First-principles data

gaseous Zr(GeH3)Cl3 (name: trichloro(germyl)zirconium) was studied in CCSD(T)//ωB97X-D3(BJ) (remark: not checked against measurements), where its vertical ionization energy equals 9.59 eV, its adiabatic ionization energy (the cation is rearranged) equals 8.91 eV, its vertical electron affinity equals 1.34 eV, its adiabatic electron affinity equals 1.80 eV and its anion vertical detachment energy equals 2.20 eV. A P_Si-Vac_N pair in beta-silicon nitride in P63/m, #176 (on the N site with 3 Si neighbours at a mean 1.74 Å, net spin 0 μB at charge +2 and 1 μB at charge +1) was studied in r²SCAN (remark: one charge is never the lowest (negative U); one vibration describes it poorly; such values missed their lab check), where its Huang Rhys factor (charge +2, from the geometry of charge +1) equals 33, its effective phonon energy (charge +2, along the +2/+1 configuration coordinate) equals 46 meV, its Huang Rhys factor (charge +1, from the geometry of charge +2) equals 28, its effective phonon energy (charge +1, along the +2/+1 configuration coordinate) equals 33 meV and its emission width at 0 K (electron capture at charge +2) equals 0.40 eV. Ca-Si co-doped h-BN-like Al0.75Sc0.25N (4.17% Ca, 4.17% Si of cation sites), constrained to be planar (stress-free, one quasi-random Al32Sc12Si2Ca2N48 cell) was studied in r²SCAN (remark: not checked against measurements), where its lattice constant a equals 3.424 Å and its lattice constant c equals 4.273 Å. Sc_i in cubic tungsten mononitride in Pm-3m, #221 was studied in optB86b-vdW on r2SCAN geometries (remark: not checked against measurements), where its solution energy (against bulk Sc) equals -2.77 eV. a shorted capacitor of polar (Pca21) Hf0.5Zr0.5O2 (001) between O-ended RuO2(100) electrodes (8 cation planes thick, ordered alloy, rutile RuO2 strained to fit the film, abrupt single-domain model, polarization counted from cubic fluorite, with 1/2 O removed and 1/2 N added for each outermost cation at its top interface) was studied in PBEsol with a finer k-mesh on r2SCAN+rVV10 geometries (remark: not checked against measurements; an electrode reconstructed; an energy is sensitive to spin), where its energy difference between the polarities (polarized up minus down) equals 0.28 J/m². A Ca_Al-Sc_Al pair in wurtzite aluminum nitride (charge -1, atom: N with 2 Al at 1.82 Å, 1 Sc at 2.00 Å and 1 Ca at 2.20 Å, 2.0 Å from the defect) was studied in HSE06 ΔSCF on r2SCAN geometries (remark: such values missed their lab check), where its core-level N 1s binding-energy shift (relative to the perfect crystal) equals -1.64 eV. Within DLPNO-CCSD(T)/CBS//B3LYP-D4 plus ωB97M-V/SMD solvation, Si-Ge bond breaking by HF(aq) in SiGe modeled as a SiH2(GeH3)-GeH3 cluster (1 further explicit water, etchant at 1 mol/L, associative path) (remark: this method missed its lab check; ωB97M-V's barriers for Ge and SiGe are far above those from measured etch rates) is found to have a Gibbs energy barrier at 25 °C (largest rise from the reactants or any minimum reached first) of 145.7 kJ/mol and a log10 of the Eyring rate per bond in s⁻¹ (25 °C, 1 mol/L of etchant) of -12.7. Be interstitial at an a-type TED in hexagonal gallium nitride in P63mc, #186 (Burgers vector 1/3⟨11-20⟩, line along [0001], glide plane (1-100), core structure: 8 ring, one defect per 10.4 Å of line) was studied in HSE06 on r2SCAN geometries (remark: not checked against measurements), where its most stable charge state (at the core, Fermi level at mid-gap) equals 0.00 e, its most stable charge state (in the bulk, Fermi level at mid-gap) equals 2 e, its transition level above the bulk valence band (+2/0, at the core) equals 1.17 eV, its transition level above the bulk valence band (0/-1, at the core) equals 2.16 eV and its transition level above the bulk valence band (-1/-2, at the core) equals 2.31 eV.